A pair made of a substitutional B dopant and a substitutional S dopant (B_Si–S_Si) in diamond cubic elemental silicon in Fd3̄m (ground-state configuration in each charge state) was studied in r²SCAN, where its relaxation volume (charge 0) equals -12.5 Å³, its slope of the formation energy with tensile biaxial strain in the (001) plane (charge 0) equals 96 meV/%, its slope of the formation energy with tensile strain under uniaxial stress along [110] (charge 0, minimum over orientations) equals -1 meV/% and its slope of the formation energy with tensile strain under uniaxial stress along [110] (charge 0, maximum over orientations) equals 91 meV/%. Interstitial vanadium (V, which isn't a vacancy) in C in Fd-3m (in the lowest form on its migration path) was studied in r²SCAN (remark: this method missed its lab check), where its relaxation volume (charge +1, Fermi level at the valence band top) equals 18.6 Å³ and its relaxation volume (charge +1, Fermi level at the conduction band bottom) equals 19.4 Å³. H hopping between interstitial positions in niobium disilicide in P6₂22 (highest saddle point along the three-dimensional migration path, H adjacent to 3 Si and 1 Nb) was studied in r²SCAN (remark: rough, from a coarse k-mesh), where its relaxation volume equals 2.7 Å³. Within HSE06, a pair made of a Ga atom occupying an Al lattice site and a N atom occupying an O lattice site (Ga_Al–N_O) in α-aluminum(III) oxide in R3̄c (ground-state configuration in each charge state) (remark: not checked against measurements) is found to have a relaxation volume (charge 0) of 5.2 Å³. Within r²SCAN, interstitial S (Sᵢ) in aluminium in Fm3̄m (lowest-energy site, S coordinated by 4 Al) (remark: rough, from a coarse k-mesh) is found to have a relaxation volume of 28.8 Å³. Within r²SCAN, interstitial N (Nᵢ) in tungsten hemicarbide in P3̄1m (alternative low-energy site, N kicks out a host C atom and occupies its site, coordinated by 6 W and 1 C, 0.23 Å from the nearest ideal C position, with host C displaced off-lattice) (remark: rough, from a coarse k-mesh) is found to have a relaxation volume of 4.5 Å³. Within DD-r2SCAN, a Ni atom occupying a Mg lattice site (Ni_Mg) in rock-salt magnesium monoxide (ground-state configuration in each charge state) (remark: not checked against measurements) is found to have a relaxation volume (charge -1, Fermi level at the valence band top) of 4.2 Å³ and a relaxation volume (charge -1, Fermi level at the conduction band bottom) of -6.2 Å³. Within DD-r2SCAN, a pair made of a Si atom occupying a Hf lattice site and a W atom occupying a Hf lattice site (Si_Hf–W_Hf) in monoclinic hafnium(IV) oxide in P2₁/c (ground-state configuration in each charge state) (remark: not checked against measurements) is found to have a relaxation volume (charge +2, Fermi level at the valence band top) of -7.9 Å³, a relaxation volume (charge +2, Fermi level at the conduction band bottom) of -5.4 Å³, a slope of the formation energy with tensile biaxial strain in the (001) plane (charge +2, Fermi level at the valence band top) of 210 meV/% and a slope of the formation energy with tensile strain under uniaxial stress along [100] (charge +2, Fermi level at the valence band top) of 89 meV/%. Within PBEsol, interstitial Be (Beᵢ) in zinc-blende gallium monophosphide in F4̄3m (ground-state configuration along the migration path) (remark: not checked against measurements) is found to have a relaxation volume (charge +2, Fermi level at the valence band top) of 9.8 Å³ and a relaxation volume (charge +2, Fermi level at the conduction band bottom) of 3.0 Å³. Within DD-r2SCAN, a Sc atom occupying a Ga lattice site (Sc_Ga) in CuAu-I ordered InGaAs₂ (ordered alloy, lowest-energy configuration for each charge state) (remark: not checked against measurements) is found to have a relaxation volume (charge 0) of 11.6 Å³, a slope of the formation energy with tensile biaxial strain in the (001) plane (charge 0) of -76 meV/% and a slope of the formation energy with tensile strain under uniaxial stress along [100] of the tetragonal cell (charge 0) of -38 meV/%. Within HSE06, interstitial Sb (Sbᵢ) in hafnon (hafnium(IV) silicate) (ground-state configuration along the migration path) (remark: a rival form or path lies close; not checked against measurements) is found to have a relaxation volume (charge +3, Fermi level at the valence band top) of 24.7 Å³ and a relaxation volume (charge +3, Fermi level at the conduction band bottom) of 36.5 Å³. Interstitial In (Inᵢ) in cubic yttrium sesquioxide (ground-state configuration along the migration path) was studied in HSE06 (remark: not checked against measurements), where its relaxation volume (charge +1, Fermi level at the valence band top) equals 19.4 Å³ and its relaxation volume (charge +1, Fermi level at the conduction band bottom) equals 24.0 Å³. A pair made of a Be atom occupying a Si lattice site and a N atom occupying a C lattice site (Be_Si–N_C) in 4H-carborundum (ground-state configuration in each charge state) was studied in HSE06 (remark: not checked against measurements), where its relaxation volume (charge 0) equals -3.5 Å³, its slope of the formation energy with tensile biaxial strain in the (001) plane (charge 0) equals 116 meV/%, its slope of the formation energy with tensile strain under uniaxial stress along [100] (charge 0, minimum over orientations) equals 20 meV/% and its slope of the formation energy with tensile strain under uniaxial stress along [100] (charge 0, maximum over orientations) equals 58 meV/%. Within r²SCAN, P migration by the interstitial mechanism in TiN in Fm-3m (at rest P takes a site of N and pushes that atom out, at the highest saddle for diffusion in three dimensions, P next to 2 N and 2 Ti) (remark: rough, from a coarse k-mesh) is found to have a relaxation volume of 22.2 Å³. A pair made of an O atom occupying a N lattice site and a S atom occupying a N lattice site (O_N–S_N) in boron nitride in F4̄3m (ground-state configuration in each charge state) was studied in r²SCAN (remark: the pair may not be bound; not checked against measurements), where its relaxation volume (charge +2, Fermi level at the valence band top) equals 10.4 Å³, its relaxation volume (charge +2, Fermi level at the conduction band bottom) equals 11.5 Å³, its slope of the formation energy with tensile biaxial strain in the (001) plane (charge +2, Fermi level at the valence band top, minimum over orientations) equals -405 meV/%, its slope of the formation energy with tensile biaxial strain in the (001) plane (charge +2, Fermi level at the valence band top, maximum over orientations) equals -394 meV/%, its slope of the formation energy with tensile strain under uniaxial stress along [110] (charge +2, Fermi level at the valence band top, minimum over orientations) equals -212 meV/% and its slope of the formation energy with tensile strain under uniaxial stress along [110] (charge +2, Fermi level at the valence band top, maximum over orientations) equals -184 meV/%. Within r²SCAN, S hopping between interstitial positions in vanadium disilicide in P6₂22 (kick-out of Si by S, rate-limiting saddle for 3D diffusion, S coordinated by 2 V + 3 Si) (remark: rough, from a coarse k-mesh) is found to have a relaxation volume of 23.6 Å³. Within r²SCAN, interstitial O (Oᵢ) in molybdenum hemicarbide in Pbcn (another low-energy site, O with 6 Mo and 2 C neighbors, 2.04 Å from the nearest ideal Mo lattice position) (remark: rough, from a coarse k-mesh) is found to have a relaxation volume of 5.3 Å³. A pair made of a Sc atom occupying a Zr lattice site and a Ta atom occupying a Zr lattice site (Sc_Zr–Ta_Zr) in monoclinic zirconium(IV) oxide in P2₁/c (ground-state configuration in each charge state) was studied in HSE06 (remark: not checked against measurements), where its relaxation volume (charge 0) equals -4.3 Å³, its slope of the formation energy with tensile biaxial strain in the (001) plane (charge 0) equals 88 meV/% and its slope of the formation energy with tensile strain under uniaxial stress along [100] (charge 0) equals 24 meV/%. A pair made of a Be atom occupying an Al lattice site and a Zn atom occupying an Al lattice site (Be_Al–Zn_Al) in wurtzite aluminium nitride in P6₃mc (ground-state configuration in each charge state) was studied in DD-r2SCAN (remark: the pair may not be bound; not checked against measurements), where its relaxation volume (charge -2, Fermi level at the valence band top) equals 0.8 Å³, its relaxation volume (charge -2, Fermi level at the conduction band bottom) equals -13.2 Å³, its slope of the formation energy with tensile biaxial strain in the (001) plane (charge -2, Fermi level at the valence band top) equals -224 meV/%, its slope of the formation energy with tensile strain under uniaxial stress along [100] (charge -2, Fermi level at the valence band top, minimum over orientations) equals -82 meV/% and its slope of the formation energy with tensile strain under uniaxial stress along [100] (charge -2, Fermi level at the valence band top, maximum over orientations) equals -79 meV/%. A pair made of a Hf atom occupying a La lattice site and an O-site vacancy (Hf_La–V_O) in hexagonal lanthanum sesquioxide in P3̄m1 (ground-state configuration in each charge state) was studied in DD-r2SCAN (remark: not checked against measurements), where its relaxation volume (charge +1, Fermi level at the valence band top) equals -3.3 Å³, its relaxation volume (charge +1, Fermi level at the conduction band bottom) equals -2.9 Å³, its slope of the formation energy with tensile biaxial strain in the (001) plane (charge +1, Fermi level at the valence band top) equals 99 meV/%, its slope of the formation energy with tensile strain under uniaxial stress along [100] (charge +1, Fermi level at the valence band top, minimum over orientations) equals -7 meV/% and its slope of the formation energy with tensile strain under uniaxial stress along [100] (charge +1, Fermi level at the valence band top, maximum over orientations) equals 58 meV/%. Interstitial Cl in RuTi in Pm-3m (most stable site, Cl next to 2 Ru and 4 Ti) was studied in r²SCAN (remark: rough, from a coarse k-mesh), where its relaxation volume equals 21.6 Å³. A pair made of a Fe atom occupying a Ga lattice site and a N-site vacancy (Fe_Ga–V_N) in wurtzite gallium mononitride in P6₃mc (ground-state configuration in each charge state) was studied in DD-r2SCAN (remark: not checked against measurements), where its relaxation volume (charge -1, Fermi level at the valence band top) equals -4.5 Å³, its relaxation volume (charge -1, Fermi level at the conduction band bottom) equals -10.5 Å³, its slope of the formation energy with tensile biaxial strain in the (001) plane (charge -1, Fermi level at the valence band top) equals -3 meV/% and its slope of the formation energy with tensile strain under uniaxial stress along [100] (charge -1, Fermi level at the valence band top) equals -1 meV/%. Interstitial Cl in Pd2Si in P-62m (most stable site, Cl next to 9 Pd and 2 Si, host Si displaced off the lattice sites) was studied in r²SCAN (remark: rough, from a coarse k-mesh), where its relaxation volume equals 23.8 Å³. A pair made of a Se-site vacancy and interstitial H (V_Se–Hᵢ) in zinc-blende ZnSe (ground-state configuration in each charge state) was studied in DD-r2SCAN (remark: not checked against measurements), where its relaxation volume (charge -1, Fermi level at the valence band top) equals -17.7 Å³, its relaxation volume (charge -1, Fermi level at the conduction band bottom) equals -28.9 Å³, its slope of the formation energy with tensile biaxial strain in the (001) plane (charge -1, Fermi level at the valence band top, minimum over orientations) equals 8 meV/%, its slope of the formation energy with tensile biaxial strain in the (001) plane (charge -1, Fermi level at the valence band top, maximum over orientations) equals 167 meV/%, its slope of the formation energy with tensile strain under uniaxial stress along [110] (charge -1, Fermi level at the valence band top, minimum over orientations) equals 4 meV/% and its slope of the formation energy with tensile strain under uniaxial stress along [110] (charge -1, Fermi level at the valence band top, maximum over orientations) equals 86 meV/%.